Formula & Space group & Case & Functional & a-axis lattice constant [Å] & Cell length c [Å] & ρ [g/cm³] & Average nearest-neighbor distance [Å] & Minimum distance from Si to its nearest neighbors [Å] & Longest Si–X distance (X = first-shell neighbor) [Å] & lab value \\
\hline
SiC & P3m1 & at 2.5 GPa & PBEsol & 3.069 & 12.55 & 3.251 & 1.879 & 1.878 & 1.887 & SiC (4-layer polytype, P63mc) at ambient pressure: density = 3.21 g/cm³ (ceramic, sintered, mixed 4H/6H, powder with 0.6 wt% O) \\